* wet-etch step in which HCl in water breaks the Ga-Sb bond of the GaSb cluster model GaCl2(H2O)-SbH2, 3 further explicit waters, etchant at 1 mol/L, its parts already together, a path on which the metal first binds the new group: ωB97M-V/SMD//B3LYP-D4 (remark: this method missed its lab check; the vibrations don't confirm a saddle; includes the metal's uptake of water; the metal may hold too few waters) TS3 free energy vs. free reactants (Ga-Sb bond rupture, 25 °C) 29.9 kJ mol⁻¹
* aqueous oxidation of the Si-B bond of SiH2(OH)-BH3⁻ (a cluster model of boron-doped silicon) by H2SO5, 3 further explicit waters, etchant at 1 mol/L, its parts already together, multistep oxidation: ωB97M-V/SMD//B3LYP-D4 (remark: this method missed its lab check; in ωB97M-V/SMD it lies below a neighboring minimum, so is no barrier from that side) Gibbs energy ΔG of transition state 3 (hydrogen transfer step) with respect to infinitely separated reactants at 25 °C -4.0 kJ mol⁻¹
* H2PO4⁻-promoted Si–O bond hydrolysis of the SiO2 cluster model Si(OSiH3)3-OH in water, 3 further explicit waters, etchant at 1 mol/L, associative path: LC-ωPBE-D3(BJ)/SMD//B3LYP-D4 (remark: this method missed its lab check; in ωB97M-V/SMD it lies below a neighboring minimum, so is no barrier from that side) Gibbs energy ΔG of transition state 3 (hydrogen transfer step) with respect to infinitely separated reactants at 25 °C 51.0 kJ mol⁻¹
* wet-etch step in which HF in water breaks the Hf-O bond of the HfO2 cluster model Hf(OH)3-OHf(OH)3, no further explicit waters, etchant at 1 mol/L, a path on which the metal first binds the new group: LC-ωPBE-D3(BJ)/SMD//B3LYP-D4 (remark: this method missed its lab check; in ωB97M-V/SMD it lies below a neighboring minimum, so is no barrier from that side; includes the metal's uptake of water; the metal may hold too few waters; forms with a further bridge, which can be much lower, were left out) TS3 free energy vs. free reactants (Hf-O bond rupture, 25 °C) -24.2 kJ mol⁻¹
* the aqueous cleavage of the Si-Si bond of SiH3-SiH3 (a cluster model of silicon) by F⁻, 2 further explicit waters, etchant at 1 mol/L, associative path: PBE0-D3(BJ)/SMD//B3LYP-D4 (remark: this method missed its lab check; no saddle was found, so a constrained structure stands in for it) ΔG‡ for Si-O bond formation via TS3 measured from the separated reactants at 25 °C 83.6 kJ mol⁻¹
* OH⁻ etching of the Si–As bond of SiF3–AsH2 in water, a cluster representation of arsenic-doped silicon, 3 further explicit waters, etchant at 1 mol/L, associative path: r²SCAN-D4/SMD//B3LYP-D4 (remark: this method missed its lab check; in ωB97M-V/SMD it lies below a neighboring minimum, so is no barrier from that side) Gibbs energy ΔG of transition state 3 (hydrogen transfer step) with respect to infinitely separated reactants at 25 °C -39.9 kJ mol⁻¹, ΔG(isolated reactants → H-transfer TS4) at 25 °C -37.3 kJ mol⁻¹
* the aqueous cleavage of the Sn-O bond of Sn(OH)3-OSn(OH)3 (a cluster model of SnO2) by HF, 6 further explicit waters, etchant at 1 mol/L, a path on which the metal first binds the new group: PBE0-D3(BJ)/SMD//B3LYP-D4 (remark: this method missed its lab check; the vibrations don't confirm a saddle; includes the metal's uptake of water; the metal may hold too few waters; forms with a further bridge, which can be much lower, were left out) TS3 free energy vs. free reactants (Sn-O bond rupture, 25 °C) -71.6 kJ mol⁻¹
* Si–O scission in Si(OH)3-OH by H3PO4(aq), 4 further explicit waters, etchant at 1 mol/L, associative path: LC-ωPBE-D3(BJ)/SMD//B3LYP-D4 (remark: this method missed its lab check) TS3 free energy vs. free reactants (Si-O bond rupture, 25 °C) 49.3 kJ mol⁻¹, ΔGPC relative to isolated reactants (T = 25 °C) 12.4 kJ mol⁻¹
* Si–O bond cleavage in Si(OSiH3)(OH)2-OSiH3 (a cluster model of SiO2) by H3PO4 together with H3O⁺ in aqueous solution, 3 further explicit waters, etchant at 1 mol/L, its parts already together, associative path: PBE0-D3(BJ)/SMD//B3LYP-D4 (remark: this method missed its lab check; in ωB97M-V/SMD it lies below a neighboring minimum, so is no barrier from that side) TS3 free energy vs. free reactants (Si-O bond rupture, 25 °C) 72.0 kJ mol⁻¹
* the aqueous cleavage of the Ge-O bond of Ge(OGeH3)2(OH)-OGeH3 (a cluster model of GeO2) by acid hydrolysis with H3O⁺, 3 further explicit waters, etchant at 1 mol/L, associative path: PBE0-D3(BJ)/SMD//B3LYP-D4 (remark: this method missed its lab check; probably too high, as the hydronium must stay beside the bond) TS3 free energy vs. free reactants (Ge-O bond rupture, 25 °C) 45.2 kJ mol⁻¹, ΔGPC relative to isolated reactants (T = 25 °C) 17.0 kJ mol⁻¹
* wet-etch step in which HBr in water breaks the Ga-Sb bond of the GaSb cluster model GaCl2(H2O)-SbH2, 3 further explicit waters, etchant at 1 mol/L, its parts already together, a path on which the metal first binds the new group: ωB97M-V/SMD//B3LYP-D4 (remark: this method missed its lab check; in ωB97M-V/SMD it lies below a neighboring minimum, so is no barrier from that side; the vibrations don't confirm a saddle; includes the metal's uptake of water; the metal may hold too few waters) TS3 free energy vs. free reactants (Ga-Sb bond rupture, 25 °C) 36.0 kJ mol⁻¹
* reaction Si(SiH3)F2-SiH3 + OH⁻ (Si-Si cleavage, aqueous, Si cluster model), no further explicit waters, etchant at 1 mol/L, associative path: DLPNO-CCSD(T)/CBS//B3LYP-D4 plus ωB97M-V/SMD solvation (remark: this method missed its lab check; in ωB97M-V/SMD it lies below a neighboring minimum, so is no barrier from that side; with so few waters the separated reactants lie too high, so the etchant seems too reactive) Gibbs energy ΔG of transition state 3 (hydrogen transfer step) with respect to infinitely separated reactants at 25 °C -83.5 kJ mol⁻¹
* aqueous NbO(OH)2-ONbO(OH)2 + HF2⁻ reaction (Nb–O cleavage, Nb2O5 cluster model), 3 further explicit waters, etchant at 1 mol/L, a path on which the metal first binds the new group: ωB97M-V/SMD//B3LYP-D4 (remark: this method missed its lab check; no saddle was found, so a constrained structure stands in for it; includes the metal's uptake of water; the metal may hold too few waters; forms with a further bridge, which can be much lower, were left out) TS3 free energy vs. free reactants (Nb-O bond rupture, 25 °C) -55.5 kJ mol⁻¹
* water attack on B(OH)2–OSi(OH)3 with B–O bond rupture in the aqueous phase (molecular model of borosilicate glass), 2 further explicit waters, in pure water, associative path: DLPNO-CCSD(T)/CBS//B3LYP-D4 plus ωB97M-V/SMD solvation (remark: this method missed its lab check; in ωB97M-V/SMD it lies below a neighboring minimum, so is no barrier from that side) Gibbs energy ΔG of transition state 3 (hydrogen transfer step) with respect to infinitely separated reactants at 25 °C 74.4 kJ mol⁻¹, free-energy change at 25 °C on going from the separated reactants to the fourth transition state (in which B–O breaks and H is transferred) 75.7 kJ mol⁻¹
* aqueous-phase Ge–O hydrolysis of Ge(OH)3-OSiH3, a cluster mimicking the oxide on SiGe, with H3O⁺ as the acid, 4 further explicit waters, etchant at 1 mol/L, associative path: PBE0-D3(BJ)/SMD//B3LYP-D4 (remark: this method missed its lab check; in ωB97M-V/SMD it lies below a neighboring minimum, so is no barrier from that side; probably too high, as the hydronium must stay beside the bond) Gibbs energy ΔG of transition state 3 (hydrogen transfer step) with respect to infinitely separated reactants at 25 °C 48.2 kJ mol⁻¹, TS4 Gibbs energy ΔG referenced to the separate reactants at 25 °C (Ge–O bond rupture) 51.7 kJ mol⁻¹
* reaction in water in which H2O2, acting with NH3, oxidizes the Ge–Si bond of Ge(SiH3)(OH)2-SiH3 (a molecular model of SiGe), 3 further explicit waters, etchant at 1 mol/L, its parts already together, multistep oxidation: ωB97M-V/C-PCM//B3LYP-D4 (remark: this method missed its lab check) Gibbs energy of the third transition state relative to the separated reactants (Ge-O forms, O-O breaks and H transfer, 25 °C) 45.3 kJ/mol
* nucleophilic cleavage by F⁻ of the Si–N bond in the Si(NH2)2(OH)-NH2 cluster model of Si3N4 in aqueous media, 3 further explicit waters, etchant at 1 mol/L, associative path: PBE0-D3(BJ)/SMD//B3LYP-D4 (remark: this method missed its lab check; in ωB97M-V/SMD it lies below a neighboring minimum, so is no barrier from that side) Gibbs energy ΔG of transition state 3 (hydrogen transfer step) with respect to infinitely separated reactants at 25 °C 29.3 kJ mol⁻¹, TS4 Gibbs energy ΔG referenced to the separate reactants at 25 °C (Si–N bond rupture) 30.6 kJ mol⁻¹
* Si(NHSiH3)F2-NHSiH3 + HF reaction in water (Si–N bond breaking, silicon nitride cluster model), 3 further explicit waters, etchant at 1 mol/L, associative path: PBE0-D3(BJ)/SMD//B3LYP-D4 (remark: this method missed its lab check) ΔG‡ for Si-O bond formation via TS3 measured from the separated reactants at 25 °C 21.3 kJ mol⁻¹, ΔG(INT3, adduct) vs. separated reactants at 25 °C 4.8 kJ mol⁻¹
* wet-etch step in which HF in water breaks the Si–Si bond of the SiF3-SiF3 model of silicon, 3 further explicit waters, etchant at 1 mol/L, associative path: LC-ωPBE-D3(BJ)/SMD//B3LYP-D4 (remark: this method missed its lab check; in ωB97M-V/SMD it lies below a neighboring minimum, so is no barrier from that side) ΔG(25 °C) for separated reactants → TS3 (H transfer accompanying Si–O formation) 29.4 kJ mol⁻¹
* the aqueous cleavage of the Si-N bond of SiF3-NHSiF3 (a cluster model of silicon nitride) by HF, 3 further explicit waters, etchant at 1 mol/L, associative path: LC-ωPBE-D3(BJ)/SMD//B3LYP-D4 (remark: this method missed its lab check; in ωB97M-V/SMD it lies below a neighboring minimum, so is no barrier from that side) Gibbs energy ΔG of transition state 3 (hydrogen transfer step) with respect to infinitely separated reactants at 25 °C 1.8 kJ mol⁻¹
* Si–Si bond cleavage in the SiGe cluster model SiF3-Si(SiH3)(GeH3)2 by OH⁻ in aqueous solution, 3 further explicit waters, etchant at 1 mol/L, associative path: PBE0-D3(BJ)/SMD//B3LYP-D4 (remark: this method missed its lab check; in ωB97M-V/SMD it lies below a neighboring minimum, so is no barrier from that side) Gibbs energy ΔG of transition state 3 (hydrogen transfer step) with respect to infinitely separated reactants at 25 °C -36.9 kJ mol⁻¹